Simulation summary

Compound  Space group  Case  Method  Formation energy with Fermi level in mid gap [eV]
Hg₂BeTe₃  Cmc2₁, orthorhombic  fluorine on the tellurium site (F_Te), Wyckoff position 8b at (0.15, 0.19, 0.39), most favourable chemical potential limit for the defect  r²SCAN+rVV10 with HSE06 band edges  1.80